{"compound": "NbIrCo2", "space_group": "P4/mmm", "system": "neutral Nb vacancy, 32-atom cell, from the pure elements", "method": "GGA-PBEsol", "ΔEf [eV]": 4.4}
{"compound": "FeNi6Zn", "space_group": "P4/mmm", "method": "r²SCAN", "density of states N(E) averaged over approximately EF ± 0.4 eV [states/eV per atom]": 0.625, "spin polarisation in the vicinity of the Fermi level [%]": -49.39, "maximum atom-resolved spin moment [μ_B]": 3.083}
{"compound": "(010)-oriented Al3PAs2 surface", "space_group": "Cmc2_1, orthorhombic", "system": "t_film = 10.3 Å", "method": "TPSS", "remark": "doubtful: it includes the strain energy of another functional's geometry", "surface formation energy [J/m^2]": 0.7}
{"compound": "Rh2AsBi", "space_group": "P2_1/c, monoclinic", "system": "neutral vacancy on the bismuth sublattice (VBi), 32-atom cell, μi = μi(pure element)", "method": "GGA-PBEsol", "ΔEf [eV]": 2.3}